Q: What does DFT-r2SCAN give for Ba2V2O7 in P-1?
A: The electron effective mass mn* (density of states) is 12 m0, the Nc at 300 K is 1e+21 per cm³, the energy separation between the two lowest conduction bands is 0.00 eV, the hole effective mass mh* is 20 m0, the density of states effective mass of holes is 13 m0 and the effective valence band density of states (300 K) is 1.1e+21 per cm³.